Calculated properties

reaction NiCl2(g) + SiH(CH3)3(g) → Ni(s) + SiCl(CH3)3(g) + HCl(g) | rev-vdW-DF2 (remark: this method missed its lab check, putting depositions too far uphill) | electronic reaction energy: -2.46 eV | reaction free energy with each gas at 1 bar (200 °C): -2.25 eV | reaction free energy with each gas at 1 bar (300 °C): -2.20 eV | reaction free energy with each gas at 1 bar (400 °C): -2.16 eV
the reaction Ru(dmpd)2(g) + 7/9 O3(g) → Ru(s) + 11/6 Hdmpd(g) + 7/6 CO2(g), Hdmpd: 2,4-dimethyl-1,3-pentadiene, dmpd: 2,4-dimethylpentadienyl | optB88-vdW//rev-vdW-DF2 (remark: this method missed its lab check, putting depositions too far uphill) | electronic reaction energy: -6.75 eV | reaction free energy with each gas at 1 bar (200 °C): -8.00 eV | reaction free energy with each gas at 1 bar (300 °C): -8.26 eV | reaction free energy with each gas at 1 bar (400 °C): -8.52 eV
the reaction Co(CH2CHCH2)(CO)3(g) + 1/4 chd(g) → Co(s) + 3/4 C6H6(g) + 3 CO(g) + 5/4 H2(g), chd: 1,3-cyclohexadiene | rev-vdW-DF2 (remark: this method missed its lab check, putting depositions too far uphill) | electronic reaction energy: 2.34 eV | reaction free energy with each gas at 1 bar (200 °C): -0.38 eV | reaction free energy with each gas at 1 bar (300 °C): -0.87 eV | reaction free energy with each gas at 1 bar (400 °C): -1.35 eV
gas–solid reaction Ni(CH2CHCH2)2(g) + 11 AlH(CH3)2(g) → NiAl3(s) + 2 Al(CH2CHCH2)(CH3)2(g) + 6 Al(CH3)3(g) + 11/2 H2(g), written per Ni(CH2CHCH2)2 molecule | optB88-vdW//rev-vdW-DF2 (remark: this method missed its lab check, putting depositions too far uphill) | electronic reaction energy: -6.98 eV | reaction free energy with each gas at 1 bar (200 °C): -6.45 eV | reaction free energy with each gas at 1 bar (300 °C): -6.40 eV | reaction free energy with each gas at 1 bar (400 °C): -6.35 eV
net reaction WCl6 (gas) + 3 H2O (gas) ⟶ W (solid) + 3/2 O2 (gas) + 6 HCl (gas) | r2SCAN+rVV10//rev-vdW-DF2 (remark: this method missed its lab check, putting depositions too far uphill) | electronic reaction energy: 8.60 eV | reaction free energy with each gas at 1 bar (200 °C): 5.72 eV | reaction free energy with each gas at 1 bar (300 °C): 5.24 eV | reaction free energy with each gas at 1 bar (400 °C): 4.75 eV
reaction Al(CH3CH(CH2)CH3)3(g) + Ru(tmm)(CO)3(g) → RuAl(s) + 3 CH3C(CH2)CH3(g) + 4/3 CH3CCH(g) + 3 CO(g) + 11/6 H2(g), tmm: trimethylenemethane | RPBE//rev-vdW-DF2 (remark: this method missed its lab check, putting depositions too far uphill) | electronic reaction energy: 4.09 eV | reaction free energy with each gas at 1 bar (200 °C): -1.80 eV | reaction free energy with each gas at 1 bar (300 °C): -2.87 eV | reaction free energy with each gas at 1 bar (400 °C): -3.93 eV
the reaction 1/2 [ScCl3]2(g) + 5/2 SiH3CH3(g) → ScSi(s) + 3/2 SiCl2(g) + 5/2 H2(g) + 5/2 CH4(g) | rev-vdW-DF2 (remark: this method missed its lab check, putting depositions too far uphill) | electronic reaction energy: 2.47 eV | reaction free energy with each gas at 1 bar (200 °C): 0.57 eV | reaction free energy with each gas at 1 bar (300 °C): 0.19 eV | reaction free energy with each gas at 1 bar (400 °C): -0.20 eV
reaction 2 Ni(EtCp)2(g) + 3 [Al(CH3)2Cl]2(g) + 5/2 H2(g) → Ni2Al3(s) + 3 Al(CH3)Cl2(g) + 4 cyclo[C(CHCH3)CHCHCHCH](g) + 9 CH4(g) | r2SCAN+rVV10//rev-vdW-DF2 (remark: this method missed its lab check, putting depositions too far uphill) | electronic reaction energy: -0.70 eV | reaction free energy with each gas at 1 bar (200 °C): -6.13 eV | reaction free energy with each gas at 1 bar (300 °C): -7.25 eV | reaction free energy with each gas at 1 bar (400 °C): -8.33 eV
reaction 2 MoCl4(g) + 8/3 (CH3)2NNH2(g) → Mo2N(s) + 8/3 CH3NCH2(g) + 5/6 N2(g) + 8 HCl(g) | RPBE//rev-vdW-DF2 (remark: this method missed its lab check, putting depositions too far uphill) | electronic reaction energy: 1.51 eV | reaction free energy with each gas at 1 bar (200 °C): -3.90 eV | reaction free energy with each gas at 1 bar (300 °C): -4.81 eV | reaction free energy with each gas at 1 bar (400 °C): -5.73 eV
reaction TaI5(g) + (CH3)3CNH2(g) → TaN(s) + 1/4 CH3C(CH2)CH3(g) + CH2CCH2(g) + 5 HI(g) | r2SCAN+rVV10//rev-vdW-DF2 (remark: this method missed its lab check, putting depositions too far uphill) | electronic reaction energy: 4.90 eV | reaction free energy with each gas at 1 bar (200 °C): 1.28 eV | reaction free energy with each gas at 1 bar (300 °C): 0.69 eV | reaction free energy with each gas at 1 bar (400 °C): 0.10 eV
gas–solid reaction 1 MoCl5(g) + 9/2 SiH3N(CH3)2(g) → 1 MoSi2(s) + 9/2 CH3NCH2(g) + 5/2 SiCl2(g) + 9 H2(g) | rev-vdW-DF2 (remark: this method missed its lab check, putting depositions too far uphill) | electronic reaction energy: 5.05 eV | reaction free energy with each gas at 1 bar (200 °C): -2.46 eV | reaction free energy with each gas at 1 bar (300 °C): -3.78 eV | reaction free energy with each gas at 1 bar (400 °C): -5.11 eV
reaction Cu(hfac)2(g) + 4 Al(CH3)3(g) → CuAl2(s) + 2 Al(hfac)(CH3)2(g) + 8/3 CH3CCH(g) + 20/3 H2(g), hfac: hexafluoroacetylacetonate | RPBE//rev-vdW-DF2 (remark: this method missed its lab check, putting depositions too far uphill) | electronic reaction energy: 2.81 eV | reaction free energy with each gas at 1 bar (200 °C): -1.28 eV | reaction free energy with each gas at 1 bar (300 °C): -1.92 eV | reaction free energy with each gas at 1 bar (400 °C): -2.57 eV
reaction 5 Ti(CH3)2Cp2(g) + 3 SiH3CH3(g) → Ti5Si3(s) + 10 CpH(g) + 13/2 C2H4(g) + 6 H2(g) | optB88-vdW//rev-vdW-DF2 (remark: this method missed its lab check, putting depositions too far uphill) | electronic reaction energy: 11.39 eV | reaction free energy with each gas at 1 bar (200 °C): 0.62 eV | reaction free energy with each gas at 1 bar (300 °C): -1.41 eV | reaction free energy with each gas at 1 bar (400 °C): -3.40 eV
reaction MoCp2Cl2(g) + 2 Al(CH3)3(g) → Mo(s) + 2 Al(CH3)2Cl(g) + 2 CpH(g) + 1/2 CH3CCH(g) + 1/2 CH4(g) | optB88-vdW//rev-vdW-DF2 (remark: this method missed its lab check, putting depositions too far uphill) | electronic reaction energy: -0.07 eV | reaction free energy with each gas at 1 bar (200 °C): -1.69 eV | reaction free energy with each gas at 1 bar (300 °C): -2.01 eV | reaction free energy with each gas at 1 bar (400 °C): -2.31 eV
the reaction 3 Mo(C6H6)2(g) + SiHCl3(g) + H2(g) → Mo3Si(s) + 6 C6H6(g) + 3 HCl(g) | RPBE//rev-vdW-DF2 (remark: this method missed its lab check, putting depositions too far uphill) | electronic reaction energy: -4.60 eV | reaction free energy with each gas at 1 bar (200 °C): -7.55 eV | reaction free energy with each gas at 1 bar (300 °C): -8.16 eV | reaction free energy with each gas at 1 bar (400 °C): -8.77 eV
the reaction Ti(CH3CH(CH3)O)4(g) + 5 AlH(CH3)2(g) → TiAl(s) + 4 Al(CH3CH(CH3)O)(CH3)2(g) + 3/2 H2(g) + 2 CH4(g) | r2SCAN+rVV10//rev-vdW-DF2 (remark: this method missed its lab check, putting depositions too far uphill) | electronic reaction energy: -3.87 eV | reaction free energy with each gas at 1 bar (200 °C): -4.02 eV | reaction free energy with each gas at 1 bar (300 °C): -4.11 eV | reaction free energy with each gas at 1 bar (400 °C): -4.19 eV
the reaction Pt(MeCp)(CH3)3(g) + 3/4 HCHO(g) → Pt(s) + cyclo[C(CH2)CHCHCHCH](g) + 3/2 C2H2(g) + 3/4 CO(g) + 17/4 H2(g) | r2SCAN+rVV10//rev-vdW-DF2 (remark: this method missed its lab check, putting depositions too far uphill) | electronic reaction energy: 5.75 eV | reaction free energy with each gas at 1 bar (200 °C): 1.28 eV | reaction free energy with each gas at 1 bar (300 °C): 0.55 eV | reaction free energy with each gas at 1 bar (400 °C): -0.19 eV
reaction Cu(acac)2(g) + 15 H2O2(g) → Cu(s) + 2 CH2CO(g) + 6 CO2(g) + 20 H2O(g), acac: acetylacetonate | r2SCAN+rVV10//rev-vdW-DF2 (remark: this method missed its lab check, putting depositions too far uphill) | electronic reaction energy: -45.01 eV | reaction free energy with each gas at 1 bar (200 °C): -53.61 eV | reaction free energy with each gas at 1 bar (300 °C): -55.28 eV | reaction free energy with each gas at 1 bar (400 °C): -56.91 eV
reaction Ir(C2H4)2(acac)(g) → Ir(s) + 13/4 C2H4(g) + 2 CO(g) + 1/2 CH4(g), acac: acetylacetonate | optB88-vdW//rev-vdW-DF2 (remark: this method missed its lab check, putting depositions too far uphill) | electronic reaction energy: 2.54 eV | reaction free energy with each gas at 1 bar (200 °C): -1.40 eV | reaction free energy with each gas at 1 bar (300 °C): -2.14 eV | reaction free energy with each gas at 1 bar (400 °C): -2.88 eV
reaction Al(CH3CH(CH2)CH3)3(g) + 1/2 [Cu(iPr-amd)]2(g) → CuAl(s) + HiPr-amd(g) + 3 CH3C(CH2)CH3(g) + H2(g), HiPr-amd: N,N'-diisopropylacetamidine, iPr-amd: N,N'-diisopropylacetamidinate | optB88-vdW//rev-vdW-DF2 (remark: this method missed its lab check, putting depositions too far uphill) | electronic reaction energy: 1.18 eV | reaction free energy with each gas at 1 bar (200 °C): -1.80 eV | reaction free energy with each gas at 1 bar (300 °C): -2.35 eV | reaction free energy with each gas at 1 bar (400 °C): -2.90 eV
reaction HfCpCl3(g) + SiHCl3(g) + 5 H2(g) → HfSi(s) + 5/2 C2H4(g) + 6 HCl(g) | rev-vdW-DF2 (remark: this method missed its lab check, putting depositions too far uphill) | electronic reaction energy: 6.05 eV | reaction free energy with each gas at 1 bar (200 °C): 5.00 eV | reaction free energy with each gas at 1 bar (300 °C): 4.71 eV | reaction free energy with each gas at 1 bar (400 °C): 4.44 eV
reaction NiCp(NO)(g) + 2 SiH3CH3(g) → NiSi2(s) + 3/4 CpH(g) + 5/8 C2H2(g) + HCN(g) + CO(g) + 41/8 H2(g) | r2SCAN+rVV10//rev-vdW-DF2 (remark: this method missed its lab check, putting depositions too far uphill) | electronic reaction energy: 2.45 eV | reaction free energy with each gas at 1 bar (200 °C): -1.46 eV | reaction free energy with each gas at 1 bar (300 °C): -2.14 eV | reaction free energy with each gas at 1 bar (400 °C): -2.83 eV
reaction Rh(EtCp)(chd)(g) + 17/2 H2(g) → Rh(s) + C6H6(g) + 7 CH4(g), chd: 1,3-cyclohexadiene | RPBE//rev-vdW-DF2 (remark: this method missed its lab check, putting depositions too far uphill) | electronic reaction energy: -8.46 eV | reaction free energy with each gas at 1 bar (200 °C): -6.98 eV | reaction free energy with each gas at 1 bar (300 °C): -6.91 eV | reaction free energy with each gas at 1 bar (400 °C): -6.81 eV
the reaction 5 W(s) + W(CH3)6(g) → 6 WC(s) + 9 H2(g) | optB88-vdW//rev-vdW-DF2 (remark: this method missed its lab check, putting depositions too far uphill) | electronic reaction energy: -3.48 eV | reaction free energy with each gas at 1 bar (200 °C): -9.20 eV | reaction free energy with each gas at 1 bar (300 °C): -10.04 eV | reaction free energy with each gas at 1 bar (400 °C): -10.88 eV
reaction MoH2Cp2(g) + 7 NH3(g) → MoN(s) + 2 C2H2(g) + 6 HCN(g) + 23/2 H2(g) | RPBE//rev-vdW-DF2 (remark: this method missed its lab check, putting depositions too far uphill) | electronic reaction energy: 15.52 eV | reaction free energy with each gas at 1 bar (200 °C): 5.39 eV | reaction free energy with each gas at 1 bar (300 °C): 3.82 eV | reaction free energy with each gas at 1 bar (400 °C): 2.22 eV
reaction TiCpCl3(g) + 2 (CH3)3CNH2(g) → TiN(s) + CpH(g) + CH3C(CH2)CH3(g) + CH3C(CH3)NH(g) + CH3(g) + 3 HCl(g) | r2SCAN+rVV10//rev-vdW-DF2 (remark: this method missed its lab check, putting depositions too far uphill) | electronic reaction energy: 5.83 eV | reaction free energy with each gas at 1 bar (200 °C): 2.31 eV | reaction free energy with each gas at 1 bar (300 °C): 1.71 eV | reaction free energy with each gas at 1 bar (400 °C): 1.12 eV
reaction 1/2 [CoCl2]2(g) + 5/3 SiH3N(CH3)2(g) → CoSi(s) + 2/3 SiCl3N(CH3)2(g) + CH3NCH2(g) + 3 H2(g) | RPBE//rev-vdW-DF2 (remark: this method missed its lab check, putting depositions too far uphill) | electronic reaction energy: -1.86 eV | reaction free energy with each gas at 1 bar (200 °C): -3.24 eV | reaction free energy with each gas at 1 bar (300 °C): -3.47 eV | reaction free energy with each gas at 1 bar (400 °C): -3.71 eV
reaction 3/4 Co(s) + N2O(g) → 1/4 Co3O4(s) + N2(g) | rev-vdW-DF2 (remark: not checked against measurements) | electronic reaction energy: -2.32 eV | reaction free energy with each gas at 1 bar (200 °C): -2.25 eV | reaction free energy with each gas at 1 bar (300 °C): -2.23 eV | reaction free energy with each gas at 1 bar (400 °C): -2.21 eV
TiF4(g) + 6 SiH3Cl(g) → TiSi2(s) + SiF4(g) + 3 SiH2Cl2(g) + 6 H2(g) | RPBE//rev-vdW-DF2 (remark: this method missed its lab check, putting depositions too far uphill) | electronic reaction energy: -0.69 eV | reaction free energy with each gas at 1 bar (200 °C): -1.97 eV | reaction free energy with each gas at 1 bar (300 °C): -2.20 eV | reaction free energy with each gas at 1 bar (400 °C): -2.45 eV
reaction CoCp(CO)2(g) + 2/3 Si3H8(g) → CoSi2(s) + CpH(g) + 2 CO(g) + 13/6 H2(g) | optB88-vdW//rev-vdW-DF2 (remark: this method missed its lab check, putting depositions too far uphill) | electronic reaction energy: 0.07 eV | reaction free energy with each gas at 1 bar (200 °C): -2.03 eV | reaction free energy with each gas at 1 bar (300 °C): -2.43 eV | reaction free energy with each gas at 1 bar (400 °C): -2.83 eV
reaction Ni(CH2CHCH2)Cp(g) + 2 SiH3Cl(g) → NiSi(s) + CpH(g) + CH3CHCH2(g) + SiCl2(g) + 2 H2(g) | r2SCAN+rVV10//rev-vdW-DF2 (remark: this method missed its lab check, putting depositions too far uphill) | electronic reaction energy: -0.46 eV | reaction free energy with each gas at 1 bar (200 °C): -1.71 eV | reaction free energy with each gas at 1 bar (300 °C): -1.98 eV | reaction free energy with each gas at 1 bar (400 °C): -2.24 eV
reaction Ti(CH3CH(CH3)O)4(g) + 9/2 [AlH(CH3)2]2(g) → Al3Ti(s) + 6 AlH2(CH3)(g) + 4 CH3C(CH3)O(g) + 4 CH3CHCH2(g) + 13/2 H2(g) | rev-vdW-DF2 (remark: this method missed its lab check, putting depositions too far uphill) | electronic reaction energy: 17.29 eV | reaction free energy with each gas at 1 bar (200 °C): 5.26 eV | reaction free energy with each gas at 1 bar (300 °C): 3.18 eV | reaction free energy with each gas at 1 bar (400 °C): 1.11 eV